Computed values

Ni1 Zr3 [Cmcm, orthorhombic] was studied in r²SCAN, where its density equals 6.93 g/cm³, its energy above competing phases equals 5 meV/atom, its cohesive energy equals 5.64 eV/atom and its states at Fermi level equals 1.11 per eV per atom.
Within r2SCAN+rVV10, Pb3TiO5 [P21] is found to have a density of 8.01 g/cm³, an energy above competing phases of 46 meV/atom and a cohesive energy of 5.10 eV/atom.
A neutral missing Ag atom (VAg) in Ag1 Ga1 S1 Te1 [Cc, monoclinic] (Ag-rich) was studied in r2SCAN+rVV10, where its formation energy equals 0.55 eV.
Within the Bethe-Salpeter equation (on r2SCAN's bands), Ba15Zr12Ti4SnO48 [R3m] is found to have a binding energy of the lowest singlet exciton by the Bethe-Salpeter equation of 0.463 eV and a height of the lowest singlet exciton above the lowest triplet of 64.1 meV.
Within r2SCAN+rVV10, without spin-orbit coupling, averaged at 300 K, over all directions, CaMn2Bi2 [P21/m] is found to have a mean hole mass of 0.51 mₑ.
Within r²SCAN, La2 Ni3(131) [Cmce, orthorhombic] (no spin) is found to have a work function of 2.67 eV.
Bi4SnTe7 [P-3m1] was studied in HSE, where its calculated least direct gap equals 0.81 eV.
Within r²SCAN, SmVO4 [I41/amd] is found to have a density of 5.23 g/cm³ and an energy above competing phases of -234 meV/atom.
Within r2SCAN+rVV10, Gd1 La1 N2 [R$\bar{3}$m, rhombohedral] (remark: the magnetic order is undecided) is found to have a largest atomic moment of 6.93 μB, a magnetisation of 1.21 T and a lead of parallel spins over the best other order of 1 meV per magnetic atom.
Within GGA-PBEsol, Ba1 Cu2 Ga1 [R$\bar{3}$m, rhombohedral] is found to have a formation energy of -0.22 eV per atom.
Within r²SCAN, B1 N1 Zr2 [P4/mmm, tetragonal] is found to have a net magnetic moment of 0.00 μB per atom.
Within PBE0, Ba16 Hf7 O32 W1 [P4/mmm, tetragonal] is found to have a density of 7.41 g/cm³ and an energy above competing phases of 20 meV/atom.